DFT results

r²SCAN shifted to the HSE06 gap run on BeCdGe2As4 (I-4) finished: real part of the refractive index at 589 nm with the electric field perpendicular to c = 4.22, RI at 589 nm (along c) = 4.21
r²SCAN shifted to the HSE06 gap + spin-orbit coupling run on Rb₃Pa₃UN₈ (R-3m) finished: real part of the refractive index at 589 nm with the electric field perpendicular to c = 2.59, RI at 589 nm (along c) = 2.09
r²SCAN+rVV10 shifted to the HSE06 gap run on C₁₈H₁₆Br₂N₄ (P2₁/c) finished: refractive index n along [010] at λ = 589 nm = 1.66, refractive index at 589 nm for light polarized at 39° to a = 1.82, refractive index (589 nm, 30° from c) = 3.15
r²SCAN+rVV10 shifted to the HSE06 gap run on K₂PbBeBr₆ (R3) finished: real part of the refractive index at 589 nm with the electric field perpendicular to c = 1.85, RI at 589 nm (along c) = 1.78
r²SCAN shifted to the HSE06 gap run on Na₆AuF₁₂ (P-1) finished: refractive index at 589 nm for light polarized at 36° to a = 1.57, refractive index (589 nm, 43° from c) = 1.71, real part of the refractive index at 589 nm with the electric field 48° off the b axis = 2.29
r²SCAN+rVV10 shifted to the HSE06 gap run on LaGaSe₂ (Pmc2₁) finished: real part of the refractive index for E ∥ a at 589 nm = 4.70, refractive index n along [010] at λ = 589 nm = 4.00, RI at 589 nm (along c) = 3.91
r²SCAN+rVV10 shifted to the HSE06 gap run on Sr₄PSe₂Cl (I4/mmm) finished: real part of the refractive index at 589 nm with the electric field perpendicular to c = 2.46, RI at 589 nm (along c) = 2.67
r²SCAN shifted to the HSE06 gap run on CaBi₄O₉ (P2/c) finished: refractive index at 589 nm for light polarized at 7° to a = 2.51, refractive index n along [010] at λ = 589 nm = 2.60, n(589 nm) nearly ⊥ ab = 2.64
r²SCAN+rVV10 shifted to the HSE06 gap run on Hf(HPO3)2 (P-3) finished: real part of the refractive index at 589 nm with the electric field perpendicular to c = 1.72, RI at 589 nm (along c) = 1.66
r²SCAN shifted to the HSE06 gap run on Li₇Nb₈O₂₄ (P1) finished: refractive index (589 nm, 32° from c) = 2.23, refractive index at 589 nm for light polarized at 13° to a = 2.29, real part of the refractive index at 589 nm with the electric field 15° off the b axis = 2.51
r²SCAN shifted to the HSE06 gap run on RbAlP2O7 (P-1) finished: refractive index (589 nm, 38° from c) = 1.58, refractive index at 589 nm for light polarized at 25° to a = 1.59, refractive index (589 nm, 52° from c) = 1.60
r²SCAN+U shifted to the HSE06 gap run on Ag₂NiPdF₆ (P-1) finished: real part of the refractive index at 589 nm with the electric field 44° off the b axis = 1.79, real part of the refractive index at 589 nm with the electric field 47° off the b axis = 1.86, refractive index (589 nm, 35° from c) = 1.87
r²SCAN+rVV10 shifted to the HSE06 gap run on Rb2UGeTe4 (P2/m) finished: n(589 nm) nearly ⊥ ab = 2.71, refractive index at 589 nm for light polarized at 3° to a = 3.48, refractive index n along [010] at λ = 589 nm = 3.70
r²SCAN+U shifted to the HSE06 gap run on CoTe6O13 (P-1) finished: real part of the refractive index at 589 nm with the electric field 42° off the b axis = 2.22, refractive index (589 nm, 48° from c) = 2.31, real part of the refractive index at 589 nm with the electric field 53° off the b axis = 2.32
r²SCAN shifted to the HSE06 gap run on Sr₆CaHf(BO₃)₆ (R-3) finished: real part of the refractive index at 589 nm with the electric field perpendicular to c = 1.73, RI at 589 nm (along c) = 1.74
r²SCAN+rVV10 shifted to the HSE06 gap run on C₂₂H₁₃BrO₃ (P-1) finished: refractive index at 589 nm for light polarized at 32° to a = 1.71, real part of the refractive index at 589 nm with the electric field 21° off the b axis = 2.12, refractive index (589 nm, 30° from c) = 2.65